transition-state theory on HSE06-D3(BJ)//r2SCAN+rVV10 with a ωB97M-V cluster correction run on α-cristobalite SiO₂(101) surface with 4.9 single silanol groups/nm², reaction O-B(OiPr)2* + H2O → O-B(OH)(OiPr)* + iPrOH (co-reactant's ligand exchange; following O-H* + B(OiPr)3 → O-B(OiPr)2* + iPrOH; the grafted B is bonded to one O of the surface), slab area 1.63 nm² per cell (remark: r2SCAN+rVV10 missed its lab check on barriers; the products lie above the transition state) finished: base-10 logarithm of the forward reaction rate constant (s⁻¹) from the adsorbed complex at 300 °C = 5.0, base-10 logarithm of the forward reaction rate constant (s⁻¹) from the adsorbed complex at 400 °C = 5.9